First-principles data

- YCuSiSe4 [I-4, No. 82]: r2SCAN+rVV10 volumetric mass density 5.17 g/cm³, E_coh 4.40 eV atom⁻¹